Calculated properties

At the an optimally tuned hybrid (PBE-based) level, Na2AgSb (Cmcm) shows a tuned share of exact exchange at short range of 37.0 % and a spread of the Wannier function that it's tuned on of 3.73 Å².
According to an optimally tuned hybrid (PBE-based), AgCu2AsS4 (I-4) has a tuned share of exact exchange at short range of 24.6 % and a spread of the Wannier function that it's tuned on of 2.09 Å².
At the an optimally tuned hybrid (PBE-based) level, orthorhombic SrLaInS$_{4}$ (Pnma) shows a tuned share of exact exchange at short range of 27.5 % and a spread of the Wannier function that it's tuned on of 2.33 Å².
At the an optimally tuned hybrid (PBE-based) level, orthorhombic CdAl$_{2}$Te$_{4}$ (Pmn2$_{1}$) shows a tuned share of exact exchange at short range of 33.0 % and a spread of the Wannier function that it's tuned on of 3.41 Å².